Compound, Space group, System, Functional, Remark, Average electron effective mass [m_e]
Ba2N6BrCl, Pm, -, mBEEF, -, 1.08
CaS2O6, R3, -, rVV10, doubtful: two programs disagree under rVV10, 1.25
BaTa2O6, P-31m, -, GAM, doubtful, 7.70
AgCdAlTe3 (silver cadmium aluminum telluride), "Cm, #8", -, PBEsol, -, 0.08
Sr4PbSe5, I4/m, -, BEEF-vdW, -, 0.26
Pb8SeSTe6, "P-1, #2", -, LDA, doubtful: the result may have an error that comes from the set-up or the analysis, 0.11
CsMgTlCl6 (cesium magnesium thallium chloride), "P312, #149", -, LDA, -, 0.98
Sb2SSeI2, "Pm, #6", "2D sheet, layer count 1", r²SCAN+D3(BJ), doubtful, 0.44
Pb4SnTe5 (lead tin telluride), "I4/mmm, #139", -, GAM, -, 0.15
LuScTa2O8 (lutetium scandium tantalum oxide), "P2, #3", -, LMBJ, -, 2.14
Na4MoN2SO, "P1, #1", -, r2SCAN, -, 1.40
Pb8Cd2Te3SSe6, "Pm, #6", -, PBEsol, doubtful, 0.15